DFT results

K3Na(SeS)(CO3) (P1) by DFT-r2SCAN → calculated density 2.49 g/cm3, energy relative to competing phases 57 meV/atom, energy of cohesion 4.06 eV atom⁻¹
Nb3V2N6 (niobium vanadium nitride) (P6_3/mcm) by DFT-r2SCAN → calculated density 6.82 g/cm3, energy relative to competing phases 76 meV/atom, energy of cohesion 6.41 eV atom⁻¹, electronic DOS g(EF) 0.28 per eV per atom
Y5C3P (Cm) by DFT-r2SCAN → calculated density 4.57 g/cm3, energy relative to competing phases 134 meV/atom, energy of cohesion 5.83 eV atom⁻¹, electronic DOS g(EF) 0.07 per eV per atom
Cr3Mn3C (Fd-3m) by DFT-r2SCAN → calculated density 6.62 g/cm3, energy relative to competing phases 169 meV/atom, energy of cohesion 3.84 eV atom⁻¹, electronic DOS g(EF) 0.30 per eV per atom
ordered K0.75Li0.25Ge (Pnma) by DFT-r2SCAN → calculated density 2.93 g/cm3, energy relative to competing phases -3 meV/atom, energy of cohesion 2.78 eV atom⁻¹
Sc2Ge5 (Pmmn) by DFT-r2SCAN → calculated density 5.84 g/cm3, energy relative to competing phases 45 meV/atom, energy of cohesion 4.39 eV atom⁻¹, electronic DOS g(EF) 0.36 per eV per atom
pyrochlore indium germanate by DFT-r2SCAN → calculated density 7.00 g/cm3, energy relative to competing phases -8 meV/atom, energy of cohesion 4.79 eV atom⁻¹
Ta2Te5 (C2/m) by r2SCAN+rVV10 → calculated density 8.73 g/cm3, energy relative to competing phases 40 meV/atom, energy of cohesion 4.51 eV atom⁻¹, electronic DOS g(EF) 0.50 per eV per atom
double perovskite Ba2MgTeO6 by DFT-r2SCAN → calculated density 6.44 g/cm3, energy relative to competing phases -77 meV/atom, energy of cohesion 5.03 eV atom⁻¹
Sb3Te5 (C2/m) by r2SCAN+rVV10 → calculated density 6.31 g/cm3, energy relative to competing phases 14 meV/atom, energy of cohesion 2.72 eV atom⁻¹, electronic DOS g(EF) 0.00 per eV per atom
MgZnNiPtS4 (P-1) by r2SCAN+rVV10 → calculated density 5.35 g/cm3, energy relative to competing phases 86 meV/atom, energy of cohesion 4.19 eV atom⁻¹
Li2Sc3P3S (P4/mmm) by DFT-r2SCAN → calculated density 2.90 g/cm3, energy relative to competing phases 50 meV/atom, electronic DOS g(EF) 0.07 per eV per atom
In2MoO6 (indium molybdenum oxide) (P2/c) by DFT-r2SCAN → calculated density 6.33 g/cm3, energy relative to competing phases 28 meV/atom, energy of cohesion 5.00 eV atom⁻¹
LaYSc2O6 (Pmc21) by DFT-r2SCAN → calculated density 5.38 g/cm3, energy relative to competing phases 18 meV/atom, energy of cohesion 7.14 eV atom⁻¹
ordered Sn0.5Ge0.5O2 (Cmmm) by r2SCAN+rVV10 → calculated density 6.62 g/cm3, energy relative to competing phases 35 meV/atom, energy of cohesion 5.05 eV atom⁻¹
RuInAs2 (ruthenium indium arsenide) (P4/mbm) by r2SCAN+rVV10 → calculated density 8.36 g/cm3, energy relative to competing phases 231 meV/atom, energy of cohesion 4.03 eV atom⁻¹, electronic DOS g(EF) 0.37 per eV per atom
Ni6CrO8 (Fm-3m) by r2SCAN+U → calculated density 6.10 g/cm3, energy relative to competing phases 44 meV/atom
PtSn3O5 (platinum tin oxide) (C2/c) by r2SCAN+rVV10 → calculated density 8.87 g/cm3, energy relative to competing phases 61 meV/atom, energy of cohesion 5.07 eV atom⁻¹, electronic DOS g(EF) 0.08 per eV per atom
Cu4FeAl3O8 (R-3m) by r2SCAN+U → calculated density 5.22 g/cm3, energy relative to competing phases 14 meV/atom
CrOsO4 (I41md) by r2SCAN+rVV10 → calculated density 8.31 g/cm3, energy relative to competing phases 7 meV/atom, energy of cohesion 5.68 eV atom⁻¹
Bi2B9S9 (P-3m1), no spin by r2SCAN+rVV10 → calculated density 3.86 g/cm3, energy of cohesion 4.89 eV atom⁻¹
CuHfTaTe5 (copper hafnium tantalum telluride) (P-1) by r2SCAN+rVV10 → calculated density 7.34 g/cm3, energy relative to competing phases 59 meV/atom, energy of cohesion 4.48 eV atom⁻¹, electronic DOS g(EF) 0.18 per eV per atom
AgScMoO5 (silver scandium molybdenum oxide) (Cmce) by DFT-r2SCAN → calculated density 4.10 g/cm3, energy relative to competing phases 43 meV/atom, energy of cohesion 5.63 eV atom⁻¹
HfMoO4 (hafnium molybdenum oxide) (P2_1/c) by r2SCAN+U → calculated density 7.74 g/cm3, energy relative to competing phases 53 meV/atom